SevenNet-0 (machine-learned potential) gives a neutral N interstitial defect (Nᵢ) in D022 vanadium trialuminide (36-atom cell, V-rich) a formation energy of -0.83 eV.
PET-OMAD-S (machine-learned potential) predicts that tetragonal ordered ZnTe₀.₂₅Se₀.₅S₀.₂₅ [P4̄2m] has an average volume per atom of 22.9 A^3/atom.